{"formula": "Y2AlGe2", "sg": "P4/mbm", "xc": "DFT-PBEsol", "mean linear thermal expansion at 300 K in the full quasi-harmonic approximation by PBEsol [10⁻⁶/K]": 16.3, "share of the other modes' expansion at 300 K that stiffening modes cancel, by PBEsol [%]": 0.0, "mismatch with 21 × 10⁻⁶/K of the mean linear thermal expansion at 300 K by PBEsol [10⁻⁶/K]": 6.1}
{"formula": "YbZnAlH", "sg": "P4/nmm", "xc": "DFT (r2SCAN)", "formation energy [eV per atom]": -0.46}